Computed values

- La6C2BiSb (Fm-3m): WC ΔE_f -0.56 eV/atom
- copper nickel cobalt oxide CuNiCo2O4 (P2/m): DFT-LDA (remark: doubtful: it includes the strain energy of another functional's geometry) ΔE_f -1.14 eV/atom
- Ti4C3Sn (R-3m): r²SCAN ΔE_f -0.94 eV/atom
- Mg4CdSnS6 (P2/m): r²SCAN (remark: doubtful: it includes the strain energy of another functional's geometry) ΔE_f -1.28 eV/atom
- B7P4Sb3 (R3m): optB88-vdW ΔE_f 0.05 eV/atom
- nickel aluminum antimonide Ni12AlSb3 (P4/mmm): HSE ΔE_f -0.22 eV/atom
- B2 USb: HSE ΔE_f -0.79 eV/atom [lab value: USb (Fm-3m): formation enthalpy -138.5 kJ/mol (298.15 K, direct reaction calorimetry)]
- W3MoSe6Te2 (Pmm2): DFT-LDA (remark: doubtful: it includes the strain energy of another functional's geometry) ΔE_f -0.49 eV/atom
- Sr2NiO3F (P4/nmm): r2SCAN+rVV10 ΔE_f -2.68 eV/atom
- tin selenide SnSe2 (P63/mmc): SG4 (remark: doubtful: it includes the strain energy of another functional's geometry) ΔE_f -0.17 eV/atom [lab value: SnSe2 (P-3m1): formation enthalpy -121.34 kJ/mol]
- beryllium cadmium mercury sulfide BeCd2HgS4 (I-42m): GGA-PBEsol ΔE_f -0.60 eV/atom
- Mg2ZrTiPt4Bi4 (I-4): WC (remark: doubtful: it includes the strain energy of another functional's geometry) ΔE_f -0.57 eV/atom
- sodium telluride Na2Te5 (C2/m): DFT-LDA (remark: doubtful: it includes the strain energy of another functional's geometry) ΔE_f -0.33 eV/atom
- Ta-Pt compound TaPt3 (I4/mmm): MACE-MPA-0 (machine-learned potential) ΔE_f -0.68 eV/atom
- Cd4Mg3S2Se5 (R3m): r²SCAN ΔE_f -1.02 eV/atom
- Sr2YScPd4Zn4 (C2/m): PET-OMat-S (machine-learned potential) ΔE_f -0.64 eV/atom